DFT results

crystal  system  functional  remark  bond distance R(O–Ge) [Å]  O–Hf bond length to the adsorbate [Å]
germanium (100) surface (2×1) whose dimers each carry one hydrogen atom and one OH group, with all the groups on the same side of the row  surface O atom (bonded to Ge, and to Hf of the adsorbate; level with the adsorbate-free surface's top heavy atom) beside the adsorbed product of the step O-H* + Hf(NEtMe)4 → O-Hf(NEtMe)3* + HNEtMe, adsorbate coverage of 0.78 per nm²  r2SCAN+rVV10  the product may have lower forms  1.76  1.95